Calculated properties

EtSH adsorbed on dried amorphous SiO2, with strained, exposed Si and 1.4 free OH per nm², coverage 0.69 per nm², reacted: split into C2H5S (on Si) and H (on O), 1 S-H bond opened by r2SCAN+rVV10 (remark: this method missed its lab check; one small patch, and a learned potential made the glass; the surface is metastable, as it has a lower form; other products may be lower) -> reactive adsorption energy from the gas (negative if exothermic) -1.24 eV
HF adsorbed on bare monoclinic HfO2(-111), coverage 0.76 per nm², reacted: split into F (on Hf) and H (on O), 1 F-H bond opened by HSE06-D3//r2SCAN+rVV10 (remark: not checked against measurements) -> reactive adsorption energy from the gas (negative if exothermic) -2.11 eV
Al(NMe2)3 adsorbed on Si(100)-(2×1), with one H on each dimer atom, coverage 0.85 per nm², reacted: AlC6H19N3 (with H from the surface, on Si) by ωB97M-V//r2SCAN+rVV10 (remark: not checked against measurements; counts from the monomer, though the vapour can be largely dimers; other products may be lower) -> reactive adsorption energy from the gas (negative if exothermic) -1.50 eV
SiH4 adsorbed on bare Ru(0001), coverage 0.99 per nm², reacted: split into SiH (on Ru) and 3 × H (on Ru), 3 Si-H bonds opened by RPBE (remark: the same calculation in r2SCAN+rVV10 missed its lab check) -> reactive adsorption energy from the gas (negative if exothermic) -2.65 eV
HfCp(NMe2)3 adsorbed on bare TiN(111), ending in Ti, coverage 0.68 per nm², reacted: split into HfC11H20N3 (on Ti) and 3 × H (on Ti), 3 Hf-C and 4 C-H bonds opened and 1 Hf-H bond formed by r2SCAN+rVV10 (remark: this method missed its lab check; the slab's magnetism is unchecked; the slab's magnetism is probably much exaggerated; other products may be lower) -> reactive adsorption energy from the gas (negative if exothermic) -9.59 eV
HBr(ads) on clean Rh(111), coverage 1.01 per nm², reacted: split into Br (on Rh) and H (on Rh), 1 Br-H bond opened by vdW-DF2 (remark: the same calculation in r2SCAN+rVV10 missed its lab check; other products may be lower) -> reactive adsorption energy from the gas (negative if exothermic) -1.60 eV
HBr adsorbed on hydroxylated α-Al2O3(0001), with 15.3 bridging OH per nm², coverage 0.73 per nm², reacted: split into Br (unbound) and H (on O), 1 Br-H bond opened by RPBE-D3//r2SCAN+rVV10 (remark: not checked against measurements; other products may be lower) -> reactive adsorption energy from the gas (negative if exothermic) -1.11 eV